## HgBeS2 (space group No. 156)
DFT-PBEsol results
m_e*: 0.14 m_0

## HfZnO3 (space group R32), +2.25% uniaxial strain along [0001]
DFT-PBEsol results
mean transverse strain ε_trans: -0.584 %

## Ba3Al2TiO8 (space group No. 8), +1% biaxial strain in the (001) plane, other dimensions held
DFT-PBEsol results
strain energy: 1.370 meV per atom
mean in-plane normal stress in the tension-positive convention: 1.739 GPa

## ordered Ti0.5Zr0.5N (space group No. 187), +3% biaxial strain in the (10-10) plane
DFT-PBE results
average volume per atom: 11.4 Å³ per atom

## CdSn2Zn3O6 (space group Pmm2), at 6 GPa
PBE+D3(BJ) results
theoretical density: 7.178 g/cc
mean NN distance: 2.069 Å
shortest Zn nearest-neighbour distance: 1.944 Å
longest Zn–neighbour distance in the first coordination sphere: 2.190 Å
volume change: -21.34 %

## B2 LuAu, on the lattice of YAu
AM05 results
density of states within about 0.2 eV of the Fermi energy: 0.493 states/eV per atom
average v_F: 7.026 10⁵ m/s
shear modulus (VRH average): 41.49 GPa
aggregate Young's modulus Y (VRH): 107.9 GPa
elastic stiffness c11: 138.8 GPa
elastic stiffness c12: 66.03 GPa

## Cd6S3Se2Te (space group P31m)
DFT (LDA) results
average volume per atom: 26.8 Å³ per atom

## AlB5P6 (space group No. 8), -0.8% uniaxial strain along [100]
DFT-PBE results
longest P–neighbour distance in the first coordination sphere: 2.256 Å
mean transverse strain ε_trans: 0.129 %

## Ti3GeO8 (space group No. 3)
DFT-PBEsol results
orientationally averaged effective hole mass (harmonic average): 1.728 m_0

## BaSrTi2O6 (space group No. 225), +1% biaxial strain in the (001) plane
DFT-r2SCAN results
m_e*: 0.64 m_0

## InGaZnO4 (space group R3m), +1% uniaxial strain along [11-20]
DFT-r2SCAN results
theoretical direct band gap: 1.536 eV
measured: unstrained InGaZnO4 (R-3m): band gap = 3.5 eV (single crystal)

## Ga5AlAs6 (space group No. 146), +1.2% biaxial strain in the (0001) plane
PET-MAD-S 1.6 (machine-learned potential) results
strain energy: 3.047 meV per atom
mean in-plane normal stress in the tension-positive convention: 1.769 GPa

## SbFeO3 (space group R3c), spins alternating (0001) planes
PW91 results
largest atomic spin magnetic moment: 3.512 Bohr magnetons

## CrNbS4 (space group P-6m2), +2.4% biaxial strain in the (0001) plane, other dimensions held
DFT-PBE results
remark: doubtful
density of states within about 0.2 eV of the Fermi energy: 0.602 states/eV per atom

## Pb2AlNbO6 (space group No. 123), +0.5% biaxial strain in the (001) plane
PET-OMAD-S+D3(BJ) (machine-learned potential) results
average volume per atom: 12.0 Å³ per atom

## ordered Ge0.3Si0.7 (space group No. 8), +1.2% uniaxial strain along [100]
HSE06@PBE results
theoretical direct band gap: 1.297 eV

## ZrHfO4 (space group P2/c), on the lattice of ZrTiO4
PET-MAD-S 1.6 (machine-learned potential) results
remark: without LO-TO splitting
top zone-centre optical mode: 893 cm^-1

## ordered NiGe0.5Si0.5 (space group No. 26)
DFT-PBEsol results
average volume per atom: 12.5 Å³ per atom

## SnPb2Ge3 (space group I-4m2), +0.75% biaxial strain in the (001) plane
PET-MAD-S 1.6 (machine-learned potential) results
average volume per atom: 31.4 Å³ per atom

## Rb2Ni6O7 (space group No. 58)
DFT-r2SCAN results
largest atomic spin magnetic moment: 1.610 Bohr magnetons

## Cs3BiSbBr9 (space group No. 156), +2.4% uniaxial strain along [1-100]
DFT-PBE results
m_e*: 0.46 m_0

## GeSSe, sheet, -2% biaxial strain in its plane
DFT-PBEsol results
mean NN distance: 2.442 Å
thickness excluding van der Waals radii: 2.944 Å
shortest Ge nearest-neighbour distance: 2.407 Å
longest Ge–neighbour distance in the first coordination sphere: 2.511 Å

## InAl5P6 (space group No. 8)
DFT-r2SCAN results
avg. NN distance at the Al site (4 neighbors): 2.382 Å

## Ni2SnBi (space group No. 187)
DFT-r2SCAN results
density of states within about 0.4 eV of the Fermi energy: 0.526 states/eV per atom

## Hf4Al2CN (space group No. 164)
DFT-PBE results
E_f: -0.90 eV atom⁻¹

## Li2RhAl (space group No. 216), +2.4% uniaxial strain along [110]
SCAN results
density of states within about 0.2 eV of the Fermi energy: 0.316 states/eV per atom
average v_F: 8.056 10⁵ m/s

## In6Se (space group No. 166)
MACE-MPA-0 (machine-learned potential) results
frequency of the lowest Γ-point optical mode (negative values denote imaginary frequencies): 12.27 cm^-1

## MoGeSi (space group No. 107), +1.6% biaxial strain in the (001) plane
RPBE results
theoretical band gap E_g: 0.00 eV

## delafossite PdCoO2, -1.5% uniaxial strain along [11-20], other dimensions held
DFT-PBEsol results
average v_F: 5.029 10⁵ m/s
strain energy: 2.710 meV per atom
uniaxial stress (+ tensile, − compressive): -5.373 GPa

## BSc2N3 (space group No. 156)
DFT-PBEsol results
theoretical band gap E_g: 2.04 eV

## Ba2ZrSnO6 (space group P4/mmm), -2% uniaxial strain along [110]
DFT-PBEsol results
strain energy: 5.131 meV per atom
uniaxial stress (+ tensile, − compressive): -5.770 GPa

## Sb2Ga2PAs3 (space group No. 6)
DFT-PBEsol results
remark: without LO-TO splitting
top zone-centre optical mode: 368 cm^-1